Relaxed structures from a DFT study of HCO adsorbed on Ir(111) precovered with 1.9 acac per nm²

They can include metastable forms and reference structures, such as a clean host or a free molecule. Learned potentials proposed many of the starting structures, and made any amorphous part.

A slab (C16H22Ir150O7), relaxed in rev-vdW-DF2 with the first 100 atoms held:
195
Lattice="13.643 0 0 -6.8215 11.8152 0 0 0 30" pbc="T T F"
Ir 1.364 0.788 6
Ir 4.093 0.788 6
Ir 6.821 0.788 6
Ir 9.55 0.788 6
Ir 12.279 0.788 6
Ir 0 3.151 6
Ir 2.729 3.151 6
Ir 5.457 3.151 6
Ir 8.186 3.151 6
Ir 10.914 3.151 6
Ir -1.364 5.514 6
Ir 1.364 5.514 6
Ir 4.093 5.514 6
Ir 6.822 5.514 6
Ir 9.55 5.514 6
Ir -2.729 7.877 6
Ir 0 7.877 6
Ir 2.729 7.877 6
Ir 5.457 7.877 6
Ir 8.186 7.877 6
Ir -4.093 10.24 6
Ir -1.364 10.24 6
Ir 1.364 10.24 6
Ir 4.093 10.24 6
Ir 6.822 10.24 6
Ir 0 0 8.228
Ir 2.729 0 8.228
Ir 5.457 0 8.228
Ir 8.186 0 8.228
Ir 10.914 0 8.228
Ir -1.364 2.363 8.228
Ir 1.364 2.363 8.228
Ir 4.093 2.363 8.228
Ir 6.822 2.363 8.228
Ir 9.55 2.363 8.228
Ir -2.729 4.726 8.228
Ir 0 4.726 8.228
Ir 2.729 4.726 8.228
Ir 5.457 4.726 8.228
Ir 8.186 4.726 8.228
Ir -4.093 7.089 8.228
Ir -1.364 7.089 8.228
Ir 1.364 7.089 8.228
Ir 4.093 7.089 8.228
Ir 6.821 7.089 8.228
Ir -5.457 9.452 8.228
Ir -2.729 9.452 8.228
Ir 0 9.452 8.228
Ir 2.729 9.452 8.228
Ir 5.457 9.452 8.228
Ir 0 1.575 10.456
Ir 2.729 1.575 10.456
Ir 5.457 1.575 10.456
Ir 8.186 1.575 10.456
Ir 10.914 1.575 10.456
Ir -1.364 3.938 10.456
Ir 1.364 3.938 10.456
Ir 4.093 3.938 10.456
Ir 6.822 3.938 10.456
Ir 9.55 3.938 10.456
Ir -2.729 6.301 10.456
Ir 0 6.301 10.456
Ir 2.729 6.301 10.456
Ir 5.457 6.301 10.456
Ir 8.186 6.301 10.456
Ir -4.093 8.665 10.456
Ir -1.364 8.665 10.456
Ir 1.364 8.665 10.456
Ir 4.093 8.665 10.456
Ir 6.821 8.665 10.456
Ir -5.457 11.027 10.456
Ir -2.729 11.027 10.456
Ir 0 11.027 10.456
Ir 2.729 11.027 10.456
Ir 5.457 11.027 10.456
Ir 1.364 0.788 12.684
Ir 4.093 0.788 12.684
Ir 6.821 0.788 12.684
Ir 9.55 0.788 12.684
Ir 12.279 0.788 12.684
Ir 0 3.151 12.684
Ir 2.729 3.151 12.684
Ir 5.457 3.151 12.684
Ir 8.186 3.151 12.684
Ir 10.914 3.151 12.684
Ir -1.364 5.514 12.684
Ir 1.364 5.514 12.684
Ir 4.093 5.514 12.684
Ir 6.822 5.514 12.684
Ir 9.55 5.514 12.684
Ir -2.729 7.877 12.684
Ir 0 7.877 12.684
Ir 2.729 7.877 12.684
Ir 5.457 7.877 12.684
Ir 8.186 7.877 12.684
Ir -4.093 10.24 12.684
Ir -1.364 10.24 12.684
Ir 1.364 10.24 12.684
Ir 4.093 10.24 12.684
Ir 6.822 10.24 12.684
Ir 0.009 0.004 14.905
Ir 2.719 0.001 14.909
Ir 5.46 0.004 14.895
Ir 10.912 0.003 14.879
Ir 1.36 2.356 14.912
Ir 4.081 2.361 14.892
Ir 6.821 2.377 14.89
Ir 9.563 2.369 14.931
Ir 2.708 4.718 14.914
Ir 5.465 4.738 14.907
Ir 8.187 4.735 14.907
Ir 10.911 4.713 14.947
Ir -4.084 7.076 14.927
Ir -1.37 7.074 14.904
Ir 1.354 7.085 14.897
Ir 4.102 7.083 14.916
Ir 6.829 7.08 14.896
Ir -2.711 9.439 14.93
Ir -0.014 9.44 14.913
Ir 5.462 9.448 14.879
Ir -5.442 9.46 14.907
Ir 2.725 9.463 14.888
Ir 1.378 11.81 14.888
Ir 12.277 2.36 14.971
Ir -0.002 4.715 14.952
Ir 8.134 1.557 17.042
Ir 6.819 8.678 17.044
Ir 5.463 10.984 17.036
Ir 0.003 1.526 17.132
Ir 10.911 1.549 17.124
Ir 5.451 1.582 17.072
Ir -1.341 3.932 17.126
Ir 4.126 3.941 17.055
Ir 9.532 3.906 17.105
Ir 1.417 3.98 17.128
Ir 2.723 6.333 17.064
Ir 5.421 6.306 17.129
Ir 8.168 6.345 17.144
Ir -4.085 8.664 17.068
Ir -1.349 8.714 17.148
Ir 1.399 8.694 17.062
Ir 4.097 8.682 17.062
Ir -5.429 11.004 17.131
Ir -0.002 11.046 17.071
Ir -2.712 11.062 17.075
Ir 2.744 1.6 17.198
Ir 6.838 3.931 17.188
Ir -2.731 6.3 17.154
Ir 0.008 6.357 17.17
Ir 2.727 11.039 17.275
C 1.976 2.188 19.135
O 1.781 3.553 19.074
O 9.019 3.793 19.063
C 7.731 4.301 19.127
C -0.701 6.923 19.129
O -0.904 8.284 19.078
C 3.113 11.714 19.055
O 10.59 0.976 19.206
C 0.563 1.528 19.186
O -1.539 3.931 19.204
C 7.866 5.85 19.198
C -2.123 6.249 19.199
O 5.561 6.512 19.235
O -5.692 11.011 19.244
H -0.116 2.202 19.729
C 0.551 0.191 19.769
C -2.049 4.917 19.803
H 8.775 6.099 19.765
C 6.715 6.552 19.751
H -2.764 6.919 19.795
H 1.234 7.117 20.043
H 2.794 11.202 19.987
H 3.892 2.357 20.106
H 6.928 2.55 20.098
H 0.534 5.488 20.216
C 0.3 6.563 20.214
H 3.138 0.75 20.291
C 2.939 1.831 20.256
C 6.949 3.638 20.251
H 5.915 4.01 20.292
H 7.569 8.195 20.773
H 12.441 0.268 20.951
C 6.876 7.365 21
C 6.675 11.789 21.075
H 2.51 2.157 21.223
H 7.447 3.845 21.218
C -2.472 4.697 21.222
H -0.1 6.86 21.202
H 10.13 5.027 21.348
H 5.912 7.774 21.325
H 6.741 10.742 21.393
H 11.251 3.635 21.485
H 0.28 0.635 21.847
H 7.334 6.767 21.802
H -1.848 5.307 21.895

A slab (C16H22Ir150O7), relaxed in rev-vdW-DF2 with the first 100 atoms held:
195
Lattice="13.643 0 0 -6.8215 11.8152 0 0 0 30" pbc="T T F"
Ir 1.364 0.788 6
Ir 4.093 0.788 6
Ir 6.821 0.788 6
Ir 9.55 0.788 6
Ir 12.279 0.788 6
Ir 0 3.151 6
Ir 2.729 3.151 6
Ir 5.457 3.151 6
Ir 8.186 3.151 6
Ir 10.914 3.151 6
Ir -1.364 5.514 6
Ir 1.364 5.514 6
Ir 4.093 5.514 6
Ir 6.822 5.514 6
Ir 9.55 5.514 6
Ir -2.729 7.877 6
Ir 0 7.877 6
Ir 2.729 7.877 6
Ir 5.457 7.877 6
Ir 8.186 7.877 6
Ir -4.093 10.24 6
Ir -1.364 10.24 6
Ir 1.364 10.24 6
Ir 4.093 10.24 6
Ir 6.822 10.24 6
Ir 0 0 8.228
Ir 2.729 0 8.228
Ir 5.457 0 8.228
Ir 8.186 0 8.228
Ir 10.914 0 8.228
Ir -1.364 2.363 8.228
Ir 1.364 2.363 8.228
Ir 4.093 2.363 8.228
Ir 6.822 2.363 8.228
Ir 9.55 2.363 8.228
Ir -2.729 4.726 8.228
Ir 0 4.726 8.228
Ir 2.729 4.726 8.228
Ir 5.457 4.726 8.228
Ir 8.186 4.726 8.228
Ir -4.093 7.089 8.228
Ir -1.364 7.089 8.228
Ir 1.364 7.089 8.228
Ir 4.093 7.089 8.228
Ir 6.821 7.089 8.228
Ir -5.457 9.452 8.228
Ir -2.729 9.452 8.228
Ir 0 9.452 8.228
Ir 2.729 9.452 8.228
Ir 5.457 9.452 8.228
Ir 0 1.575 10.456
Ir 2.729 1.575 10.456
Ir 5.457 1.575 10.456
Ir 8.186 1.575 10.456
Ir 10.914 1.575 10.456
Ir -1.364 3.938 10.456
Ir 1.364 3.938 10.456
Ir 4.093 3.938 10.456
Ir 6.822 3.938 10.456
Ir 9.55 3.938 10.456
Ir -2.729 6.301 10.456
Ir 0 6.301 10.456
Ir 2.729 6.301 10.456
Ir 5.457 6.301 10.456
Ir 8.186 6.301 10.456
Ir -4.093 8.665 10.456
Ir -1.364 8.665 10.456
Ir 1.364 8.665 10.456
Ir 4.093 8.665 10.456
Ir 6.821 8.665 10.456
Ir -5.457 11.027 10.456
Ir -2.729 11.027 10.456
Ir 0 11.027 10.456
Ir 2.729 11.027 10.456
Ir 5.457 11.027 10.456
Ir 1.364 0.788 12.684
Ir 4.093 0.788 12.684
Ir 6.821 0.788 12.684
Ir 9.55 0.788 12.684
Ir 12.279 0.788 12.684
Ir 0 3.151 12.684
Ir 2.729 3.151 12.684
Ir 5.457 3.151 12.684
Ir 8.186 3.151 12.684
Ir 10.914 3.151 12.684
Ir -1.364 5.514 12.684
Ir 1.364 5.514 12.684
Ir 4.093 5.514 12.684
Ir 6.822 5.514 12.684
Ir 9.55 5.514 12.684
Ir -2.729 7.877 12.684
Ir 0 7.877 12.684
Ir 2.729 7.877 12.684
Ir 5.457 7.877 12.684
Ir 8.186 7.877 12.684
Ir -4.093 10.24 12.684
Ir -1.364 10.24 12.684
Ir 1.364 10.24 12.684
Ir 4.093 10.24 12.684
Ir 6.822 10.24 12.684
Ir 10.92 0 14.9
Ir 1.358 2.358 14.894
Ir 4.1 2.362 14.886
Ir 6.82 2.366 14.894
Ir 9.556 2.36 14.899
Ir 12.277 2.36 14.901
Ir -2.717 4.73 14.941
Ir -0.008 4.725 14.937
Ir 2.734 4.725 14.887
Ir 5.465 4.719 14.887
Ir 8.186 4.74 14.897
Ir -4.096 7.101 14.906
Ir -1.373 7.081 14.944
Ir 1.349 7.085 14.905
Ir 4.111 7.082 14.904
Ir 6.827 7.089 14.936
Ir -2.727 9.437 14.93
Ir -0.008 9.436 14.902
Ir 2.721 9.444 14.886
Ir 8.186 9.445 14.918
Ir 5.468 9.46 14.943
Ir -4.087 11.809 14.881
Ir -1.348 11.797 14.926
Ir 1.349 11.802 14.902
Ir 6.811 11.814 14.915
Ir 2.731 11.033 17.038
Ir 2.738 1.58 17.077
Ir 5.45 1.56 17.067
Ir 8.176 1.593 17.067
Ir 10.892 1.563 17.146
Ir -1.334 3.939 17.107
Ir 1.437 3.935 17.055
Ir 9.511 3.905 17.054
Ir -2.732 6.276 17.1
Ir 0.044 6.296 17.121
Ir 2.74 6.313 17.059
Ir 5.449 6.332 17.111
Ir -1.36 8.664 17.149
Ir 4.057 8.658 17.058
Ir 6.806 8.661 17.125
Ir -2.738 11.047 17.073
Ir 5.468 11.032 17.129
Ir -5.424 11.078 17.065
Ir 0.015 11.06 17.139
Ir 0.012 1.589 17.183
Ir 4.101 3.919 17.18
Ir 6.83 3.913 17.186
Ir 8.238 6.293 17.179
Ir -4.108 8.718 17.161
Ir 1.38 8.689 17.173
C 5.442 4.34 18.748
O -0.912 3.559 19.042
C -0.736 2.195 19.123
O 5.429 5.619 19.075
O -3.206 6.173 19.056
C 9.136 6.639 19.133
C 0.677 9.268 19.125
O 0.506 10.634 19.072
C 11.479 1.568 19.191
O -0.153 6.302 19.196
C -4.417 8.2 19.202
C -0.75 8.615 19.196
O 6.907 8.793 19.215
O 5.189 11.049 19.231
H 5.455 3.643 19.607
C 11.454 0.231 19.771
H 10.834 2.259 19.756
C -0.677 7.279 19.794
H -3.526 8.468 19.79
C 8.034 8.811 19.782
H -1.389 9.288 19.792
H 2.641 9.368 20
H 1.181 2.353 20.095
H 8.43 4.862 20.117
C 0.222 1.84 20.249
C 1.674 8.891 20.211
H 0.405 0.757 20.291
C 8.398 5.951 20.267
H 7.347 6.263 20.322
H 1.835 7.805 20.258
H 9.676 0.121 20.91
C 10.762 0.006 21.079
C 8.105 9.46 21.13
H -4.852 10.321 21.063
H -0.205 2.177 21.213
H 8.905 6.182 21.224
C -1.1 7.049 21.212
H 1.308 9.252 21.192
H -2.141 7.378 21.34
H 7.113 9.803 21.447
H -1.015 5.985 21.463
H 4.136 10.812 21.46
H 11.058 0.769 21.815
H -0.476 7.655 21.89
H 8.529 8.766 21.872

A slab (C16H22Ir150O7), relaxed in rev-vdW-DF2 with the first 100 atoms held:
195
Lattice="13.643 0 0 -6.8215 11.8152 0 0 0 30" pbc="T T F"
Ir 1.364 0.788 6
Ir 4.093 0.788 6
Ir 6.821 0.788 6
Ir 9.55 0.788 6
Ir 12.279 0.788 6
Ir 0 3.151 6
Ir 2.729 3.151 6
Ir 5.457 3.151 6
Ir 8.186 3.151 6
Ir 10.914 3.151 6
Ir -1.364 5.514 6
Ir 1.364 5.514 6
Ir 4.093 5.514 6
Ir 6.822 5.514 6
Ir 9.55 5.514 6
Ir -2.729 7.877 6
Ir 0 7.877 6
Ir 2.729 7.877 6
Ir 5.457 7.877 6
Ir 8.186 7.877 6
Ir -4.093 10.24 6
Ir -1.364 10.24 6
Ir 1.364 10.24 6
Ir 4.093 10.24 6
Ir 6.822 10.24 6
Ir 0 0 8.228
Ir 2.729 0 8.228
Ir 5.457 0 8.228
Ir 8.186 0 8.228
Ir 10.914 0 8.228
Ir -1.364 2.363 8.228
Ir 1.364 2.363 8.228
Ir 4.093 2.363 8.228
Ir 6.822 2.363 8.228
Ir 9.55 2.363 8.228
Ir -2.729 4.726 8.228
Ir 0 4.726 8.228
Ir 2.729 4.726 8.228
Ir 5.457 4.726 8.228
Ir 8.186 4.726 8.228
Ir -4.093 7.089 8.228
Ir -1.364 7.089 8.228
Ir 1.364 7.089 8.228
Ir 4.093 7.089 8.228
Ir 6.821 7.089 8.228
Ir -5.457 9.452 8.228
Ir -2.729 9.452 8.228
Ir 0 9.452 8.228
Ir 2.729 9.452 8.228
Ir 5.457 9.452 8.228
Ir 0 1.575 10.456
Ir 2.729 1.575 10.456
Ir 5.457 1.575 10.456
Ir 8.186 1.575 10.456
Ir 10.914 1.575 10.456
Ir -1.364 3.938 10.456
Ir 1.364 3.938 10.456
Ir 4.093 3.938 10.456
Ir 6.822 3.938 10.456
Ir 9.55 3.938 10.456
Ir -2.729 6.301 10.456
Ir 0 6.301 10.456
Ir 2.729 6.301 10.456
Ir 5.457 6.301 10.456
Ir 8.186 6.301 10.456
Ir -4.093 8.665 10.456
Ir -1.364 8.665 10.456
Ir 1.364 8.665 10.456
Ir 4.093 8.665 10.456
Ir 6.821 8.665 10.456
Ir -5.457 11.027 10.456
Ir -2.729 11.027 10.456
Ir 0 11.027 10.456
Ir 2.729 11.027 10.456
Ir 5.457 11.027 10.456
Ir 1.364 0.788 12.684
Ir 4.093 0.788 12.684
Ir 6.821 0.788 12.684
Ir 9.55 0.788 12.684
Ir 12.279 0.788 12.684
Ir 0 3.151 12.684
Ir 2.729 3.151 12.684
Ir 5.457 3.151 12.684
Ir 8.186 3.151 12.684
Ir 10.914 3.151 12.684
Ir -1.364 5.514 12.684
Ir 1.364 5.514 12.684
Ir 4.093 5.514 12.684
Ir 6.822 5.514 12.684
Ir 9.55 5.514 12.684
Ir -2.729 7.877 12.684
Ir 0 7.877 12.684
Ir 2.729 7.877 12.684
Ir 5.457 7.877 12.684
Ir 8.186 7.877 12.684
Ir -4.093 10.24 12.684
Ir -1.364 10.24 12.684
Ir 1.364 10.24 12.684
Ir 4.093 10.24 12.684
Ir 6.822 10.24 12.684
Ir 2.728 0.001 14.9
Ir -1.353 2.358 14.895
Ir 1.359 2.354 14.905
Ir 4.087 2.357 14.905
Ir 6.808 2.357 14.891
Ir 9.555 2.363 14.89
Ir -2.699 4.718 14.925
Ir 0.003 4.727 14.913
Ir 2.742 4.734 14.935
Ir 5.445 4.728 14.934
Ir 8.187 4.729 14.886
Ir -4.088 7.091 14.881
Ir -1.349 7.099 14.915
Ir 1.362 7.1 14.906
Ir 4.084 7.084 14.944
Ir 6.806 7.089 14.912
Ir -0.002 9.448 14.918
Ir 2.732 9.439 14.929
Ir 5.449 9.44 14.905
Ir 8.174 9.448 14.894
Ir -2.72 9.46 14.945
Ir -1.38 11.813 14.914
Ir 1.37 11.81 14.875
Ir 4.115 11.795 14.919
Ir 6.81 11.814 14.908
Ir 1.377 3.926 17.036
Ir -5.455 11.033 17.038
Ir 2.718 1.559 17.141
Ir 8.188 1.583 17.073
Ir 10.857 1.573 17.054
Ir -1.378 3.948 17.148
Ir 4.122 3.945 17.108
Ir 6.88 3.938 17.053
Ir 9.55 3.944 17.075
Ir -2.74 6.298 17.073
Ir 2.717 6.284 17.103
Ir 5.503 6.3 17.122
Ir 8.215 6.304 17.072
Ir -4.12 8.643 17.065
Ir -1.394 8.64 17.129
Ir -2.715 11.025 17.129
Ir 0.028 11.079 17.06
Ir 2.714 11.051 17.069
Ir 5.466 11.056 17.132
Ir -0.01 1.599 17.232
Ir 5.471 1.591 17.189
Ir 0.025 6.3 17.191
Ir 1.347 8.718 17.151
Ir 4.092 8.664 17.152
Ir 6.837 8.693 17.178
C -0.529 2.142 19.023
O 4.536 3.562 19.044
C 4.716 2.2 19.125
O 2.21 6.163 19.06
C 0.923 6.664 19.136
C 6.125 9.281 19.129
O 5.94 10.646 19.075
C 3.288 1.564 19.191
O -1.107 3.253 19.215
O 5.311 6.305 19.199
C 1.047 8.221 19.194
C 4.703 8.616 19.196
O -1.269 8.82 19.221
O -2.993 11.047 19.227
C 3.278 0.23 19.775
H 2.643 2.253 19.761
C 4.787 7.281 19.797
H 1.946 8.478 19.775
C -0.131 8.865 19.765
H 4.06 9.284 19.794
H -0.381 1.502 19.921
H 8.085 9.397 20.012
H 6.63 2.364 20.102
H 0.175 4.929 20.177
C 7.12 8.915 20.22
H 5.858 0.766 20.299
C 5.672 1.848 20.255
C 0.165 6.019 20.283
H -0.882 6.351 20.316
H 7.288 7.83 20.273
H 1.527 0.084 20.958
H 0.672 10.419 20.965
C 2.62 0.001 21.1
C -0.031 9.577 21.079
H 5.242 2.186 21.217
H 0.659 6.281 21.239
C 4.361 7.051 21.213
H 6.748 9.277 21.199
H 3.288 7.28 21.303
H -1.011 9.956 21.391
H 4.534 6.006 21.496
H -3.973 10.814 21.485
H 2.914 0.776 21.824
H 0.387 8.91 21.849
H 4.903 7.732 21.888

A slab (C15H21Ir150O6), relaxed in rev-vdW-DF2 with the first 100 atoms held:
192
Lattice="13.643 0 0 -6.8215 11.8152 0 0 0 30" pbc="T T F"
Ir 1.364 0.788 6
Ir 4.093 0.788 6
Ir 6.821 0.788 6
Ir 9.55 0.788 6
Ir 12.279 0.788 6
Ir 0 3.151 6
Ir 2.729 3.151 6
Ir 5.457 3.151 6
Ir 8.186 3.151 6
Ir 10.914 3.151 6
Ir -1.364 5.514 6
Ir 1.364 5.514 6
Ir 4.093 5.514 6
Ir 6.822 5.514 6
Ir 9.55 5.514 6
Ir -2.729 7.877 6
Ir 0 7.877 6
Ir 2.729 7.877 6
Ir 5.457 7.877 6
Ir 8.186 7.877 6
Ir -4.093 10.24 6
Ir -1.364 10.24 6
Ir 1.364 10.24 6
Ir 4.093 10.24 6
Ir 6.822 10.24 6
Ir 0 0 8.228
Ir 2.729 0 8.228
Ir 5.457 0 8.228
Ir 8.186 0 8.228
Ir 10.914 0 8.228
Ir -1.364 2.363 8.228
Ir 1.364 2.363 8.228
Ir 4.093 2.363 8.228
Ir 6.822 2.363 8.228
Ir 9.55 2.363 8.228
Ir -2.729 4.726 8.228
Ir 0 4.726 8.228
Ir 2.729 4.726 8.228
Ir 5.457 4.726 8.228
Ir 8.186 4.726 8.228
Ir -4.093 7.089 8.228
Ir -1.364 7.089 8.228
Ir 1.364 7.089 8.228
Ir 4.093 7.089 8.228
Ir 6.821 7.089 8.228
Ir -5.457 9.452 8.228
Ir -2.729 9.452 8.228
Ir 0 9.452 8.228
Ir 2.729 9.452 8.228
Ir 5.457 9.452 8.228
Ir 0 1.575 10.456
Ir 2.729 1.575 10.456
Ir 5.457 1.575 10.456
Ir 8.186 1.575 10.456
Ir 10.914 1.575 10.456
Ir -1.364 3.938 10.456
Ir 1.364 3.938 10.456
Ir 4.093 3.938 10.456
Ir 6.822 3.938 10.456
Ir 9.55 3.938 10.456
Ir -2.729 6.301 10.456
Ir 0 6.301 10.456
Ir 2.729 6.301 10.456
Ir 5.457 6.301 10.456
Ir 8.186 6.301 10.456
Ir -4.093 8.665 10.456
Ir -1.364 8.665 10.456
Ir 1.364 8.665 10.456
Ir 4.093 8.665 10.456
Ir 6.821 8.665 10.456
Ir -5.457 11.027 10.456
Ir -2.729 11.027 10.456
Ir 0 11.027 10.456
Ir 2.729 11.027 10.456
Ir 5.457 11.027 10.456
Ir 1.364 0.788 12.684
Ir 4.093 0.788 12.684
Ir 6.821 0.788 12.684
Ir 9.55 0.788 12.684
Ir 12.279 0.788 12.684
Ir 0 3.151 12.684
Ir 2.729 3.151 12.684
Ir 5.457 3.151 12.684
Ir 8.186 3.151 12.684
Ir 10.914 3.151 12.684
Ir -1.364 5.514 12.684
Ir 1.364 5.514 12.684
Ir 4.093 5.514 12.684
Ir 6.822 5.514 12.684
Ir 9.55 5.514 12.684
Ir -2.729 7.877 12.684
Ir 0 7.877 12.684
Ir 2.729 7.877 12.684
Ir 5.457 7.877 12.684
Ir 8.186 7.877 12.684
Ir -4.093 10.24 12.684
Ir -1.364 10.24 12.684
Ir 1.364 10.24 12.684
Ir 4.093 10.24 12.684
Ir 6.822 10.24 12.684
Ir 0.011 0.002 14.908
Ir 2.72 0.001 14.914
Ir 5.455 0.003 14.892
Ir 8.185 0.003 14.885
Ir 10.918 0.006 14.872
Ir -1.354 2.371 14.94
Ir 1.362 2.355 14.915
Ir 4.084 2.359 14.896
Ir 6.82 2.38 14.899
Ir 9.554 2.385 14.916
Ir 2.71 4.715 14.916
Ir 5.466 4.736 14.911
Ir 8.186 4.737 14.909
Ir 10.912 4.716 14.949
Ir -4.085 7.076 14.93
Ir -1.372 7.073 14.906
Ir 1.351 7.08 14.895
Ir 4.105 7.079 14.916
Ir 6.83 7.081 14.901
Ir -2.714 9.438 14.932
Ir -0.021 9.437 14.912
Ir 2.724 9.447 14.879
Ir 5.467 9.449 14.887
Ir -5.442 9.461 14.911
Ir 0.001 4.716 14.952
Ir 6.816 8.682 17.05
Ir -0.015 1.524 17.143
Ir 8.176 1.534 17.062
Ir 10.903 1.524 17.063
Ir 5.46 1.574 17.08
Ir -1.349 3.915 17.125
Ir 4.128 3.936 17.057
Ir 9.541 3.888 17.112
Ir 1.416 3.976 17.13
Ir 2.722 6.332 17.066
Ir 5.423 6.301 17.131
Ir 8.168 6.344 17.146
Ir -4.087 8.664 17.073
Ir -1.345 8.713 17.147
Ir 1.404 8.687 17.056
Ir 4.092 8.685 17.068
Ir -5.433 11.003 17.133
Ir 0.008 11.048 17.07
Ir 2.729 11.023 17.07
Ir 5.421 11.006 17.061
Ir -2.712 11.06 17.077
Ir 2.742 1.597 17.195
Ir 6.844 3.927 17.189
Ir -2.731 6.296 17.154
Ir 0.006 6.352 17.169
C 1.981 2.182 19.134
O 1.785 3.548 19.075
O 9.022 3.796 19.07
C 7.732 4.297 19.13
C -0.701 6.925 19.128
O -0.911 8.284 19.076
C 0.568 1.524 19.19
O -1.532 3.925 19.211
C 7.864 5.849 19.198
C -2.12 6.243 19.195
O 5.557 6.503 19.234
O -5.687 11.008 19.242
H -0.105 2.201 19.739
C 0.553 0.185 19.768
C -2.029 4.918 19.81
H 8.771 6.099 19.769
C 6.707 6.54 19.758
H -2.765 6.91 19.792
H 1.233 7.13 20.04
H 3.897 2.353 20.105
H 6.935 2.545 20.104
H 0.541 5.497 20.216
C 0.303 6.571 20.213
H 3.145 0.746 20.289
C 2.945 1.826 20.256
C 6.948 3.634 20.252
H 5.912 4 20.287
H 7.554 8.158 20.824
H 12.404 0.143 20.894
C 6.856 7.326 21.024
C 6.657 11.768 21.061
H 2.515 2.151 21.223
H 7.439 3.847 21.221
C -2.437 4.714 21.234
H -0.097 6.868 21.2
H 10.109 4.802 21.293
H 5.889 7.73 21.347
H 6.793 10.738 21.41
H -2.144 3.716 21.582
H 0.175 0.668 21.826
H 7.304 6.709 21.818
H -2.002 5.493 21.878
